DFT results

| formula | symmetry | case | theory | calculated gap between filled and empty levels [eV] |
|---|---|---|---|---|
| In2Al2P3As | Pmm2 | neutral P vacancy (site 2 of 2), 32-atom cell | DFT-r2SCAN | 0.000 |